| crystal | space group | system | method | remark | surface energy γ [J/m2] |
|---|---|---|---|---|---|
| monoclinic HfO2 | P21/c | (110) surface, 3.6 Å film | SevenNet-l3i5 (machine-learned potential) | - | 1.07 |
| tetragonal CoNi2Al2 (001) surface | I4/mmm | 14.4 Å thick layer | mBEEF | doubtful: it includes the strain energy of another functional's geometry | 2.23 |
| monoclinic Sc8RuCu2 (110) surface | C2/m | 8.9 Å thick layer | DFT-r2SCAN | - | 1.57 |
| hexagonal HfTiPd4Al2 (11-20) surface | P-6m2 | 6.3 Å thick layer | DFT-r2SCAN | - | 1.88 |